## W (110), bare, reaction Zr(NMe2)4 → C8H23N4Zr* + H* (by C-H scission; Zr(NMe2)4 = tetrakis(dimethylamido)zirconium) at a full inhibitor layer of bis(dimethylamino)dimethylsilane (bound by SiMe2(NMe2)2 → SiC4H12N* + C2H6N*; 1.3 per nm²), less one molecule per cell,, supercell area of 1.48 nm²
r2SCAN+rVV10 results
remark: not checked against measurements; its electronic state is in doubt
activation energy E<sub>a</sub> referenced to the adsorbed state: 0.37 eV

## amorphous phase of In-Ga-Zn-O with 1:3:6 cation stoichiometry, Zn atom (neighbours O at 1.97, 1.99, 2.00 and 2.03 Å; nearest metal Zn at 2.82 Å; 2.4 Å from the defect) at an O vacancy (charge +1; the missing O was bonded to 2 Ga and 1 Zn; nearest metals Ga at 1.1 Å, Ga at 2.1 Å, Zn at 2.4 Å, Zn at 3.1 Å and Zn at 3.6 Å)
r2SCAN meta-GGA results
remark: not checked against measurements; a learned potential made the glass; the isotropic part lacks core polarization; this form is never the stable one in HSE06
zinc-67 isotropic hyperfine constant: -6.4 MHz
⁶⁷Zn hyperfine tensor eigenvalue closest to zero: -6.2 MHz
⁶⁷Zn HFC tensor principal value of intermediate magnitude: -6.5 MHz
largest-magnitude principal value of the ⁶⁷Zn hyperfine tensor: -6.6 MHz

## gaseous Ru(CH3)F4
ωB97M-V//ωB97X-D3(BJ) results
multiplicity of the electronic ground state: 4

## gas-phase reaction ZrF2(OH)2 → ZrF2(OH) + OH
PBE0-D3(BJ) results
remark: not checked against measurements
bond dissociation enthalpy, ΔH_298: 518.5 kJ/mol
ΔS(298 K, 1 bar) for the reaction: 146 J/(mol K)